DFT results

crystal	space group	method	result
Pu3AlRb2O12	R-3m	hybrid DFT (HSE06)	computed bandgap 2.37 eV
Zr4AmCe3O14	R-3m	r²SCAN+U	volume 14.0 Å³ per atom
HfSrSi3O9	P-6c2	DFT (r2SCAN)	slope of E_g versus pressure 42.7 meV/GPa; computed bandgap volume deformation potential α_V -4.83 eV; computed direct band gap deformation potential ∂E_g,dir/∂ln V -4.60 eV; incompressibility K 113 GPa
Au4AgCa2Ge3	P-4m2	DFT (r2SCAN)	interband contribution to ε_2 at 0.5 eV 75; interband contribution to ε_2 at 0.75 eV 44; interband contribution to ε_2 at 1 eV 22; interband contribution to ε_2 at 1.25 eV 16; interband contribution to ε_2 at 1.5 eV 14; interband contribution to ε_2 at 2 eV 16
Pd4La2GeSb3	P-4m2	DFT (r2SCAN)	D(E_F) with spin-orbit interaction 0.41 per eV per atom
Y6Se3S2	C2/m	DFT (r2SCAN)	average partial charge on yttrium by Bader partitioning 1.45 e; average partial charge on selenium by Bader partitioning -1.63 e; average partial charge on sulfur by Bader partitioning -1.91 e
Ti6AuGa5	Immm	DFT (r2SCAN)	first-neighbor distance r(Au–Ga) 2.75 angstrom; first-neighbor distance r(Ti–Ga) 2.75 angstrom
FeBiBa2O5	Cmc2_1	r²SCAN+U	spacing between the uppermost valence band and the next one of like spin 0.00 eV
GaNbMg14	Amm2	DFT (r2SCAN)	average partial charge on magnesium by Bader partitioning 0.55 e; average partial charge on niobium by Bader partitioning -4.52 e; average partial charge on gallium by Bader partitioning -2.10 e
Zn2LaGe2	P4/nmm	DFT (r2SCAN)	plasma energy ħω_p 4.81 eV; √⟨v_F²⟩ 8.85 ×10⁵ m/s; bulk resistivity × electron mean free path 20.4 ×10⁻¹⁶ Ω m²; minimum plasma energy ħω_p 1.54 eV; maximum Drude plasma frequency 5.79 eV; resistivity–mean free path product along the best axis 14.3 ×10⁻¹⁶ Ω m²
NaCdPO4	Pnma	DFT (r2SCAN)	electron density-of-states effective mass 0.45 m0; conduction-band effective DOS at 300 K 7.5e+18 cm^-3; E_CB2 − E_CB1 1.31 eV; valence-band hole effective mass 4.2 m0; m*_DOS,h 6.8 m0; effective density of states at the valence band edge at 300 K 4.4e+20 cm^-3
IrNi2Mg	Cmmm	DFT (r2SCAN)	bulk modulus K 196 GPa
ZrBi2SrO6	R3	DFT (r2SCAN)	average partial charge on strontium by Bader partitioning 1.61 e; average partial charge on bismuth by Bader partitioning 1.89 e; average partial charge on zirconium by Bader partitioning 2.61 e; average partial charge on oxygen by Bader partitioning -1.33 e
Ir3ZrSc2	P4/mmm	DFT (r2SCAN)	interband contribution to ε_2 at 0.5 eV 37; interband contribution to ε_2 at 0.75 eV 39; interband contribution to ε_2 at 1 eV 37; interband contribution to ε_2 at 1.25 eV 32; interband contribution to ε_2 at 1.5 eV 29; interband contribution to ε_2 at 2 eV 16
Au3Mn	P4/mmm	DFT (r2SCAN)	Mn-3d N(E_F) per eV per Mn atom 0.28; Au-5d N(E_F) per eV per Au atom 0.073
Co2ZrSc2	C2/c	DFT (r2SCAN)	Sc-3d N(E_F) per eV per Sc atom 0.66; Zr-4d N(E_F) per eV per Zr atom 0.93; Co-3d N(E_F) per eV per Co atom 0.58
RuCrNb2	Fm-3m	DFT (r2SCAN)	interband contribution to ε_2 at 0.5 eV 28; interband contribution to ε_2 at 0.75 eV 57; interband contribution to ε_2 at 1 eV 38; interband contribution to ε_2 at 1.25 eV 47; interband contribution to ε_2 at 1.5 eV 59; interband contribution to ε_2 at 2 eV 42
C2H12F6N2Si (methylammonium hexafluorosilicate)	C2/c	r²SCAN+rVV10	electron effective mass at 4° from [101] 0.70 m0; b-axis electron effective mass 1.1 m0; effective electron mass m*_e (∥ [10−1]) 1.5 m0
Y2Ni4InGe3	P-4m2	DFT (r2SCAN)	unscreened Drude plasma frequency ħω_p 4.60 eV; smallest principal Drude plasma energy ħω_p 4.03 eV; first (lowest) plasmon energy 15.51 eV; localized surface plasmon resonance quality factor −ε_1/ε_2 at 633 nm 0.20; solar absorptance of an opaque sample 42 %; T_lum (film thickness 10 nm) 34 %
Ta2CTe2	R-3m	r²SCAN+rVV10	g(E_F) 0.21 per eV per atom
Ir3Ni2Y	P6/mmm	hybrid DFT (HSE06)	computed bandgap 0.00 eV
Ca2Hg	Pnma	DFT (r2SCAN)	Ca-3d N(E_F) per eV per Ca atom 0.74; Hg-5d N(E_F) per eV per Hg atom 0.010
Sc2OBr2	C2/m	r²SCAN+rVV10	enthalpy of formation -2.38 eV/atom
C12H11Cl2MnN5O	Cc	r²SCAN+rVV10	hole mass parallel to the c-axis 6.4 m0